Computed values

HSE06 gives RuTa in P4/mmm (ε_biax = +1% in the (100) plane) a computed band-gap energy of 0.00 eV. HSE06 predicts that InCaNO in Pca21 has a computed band-gap energy of 2.01 eV.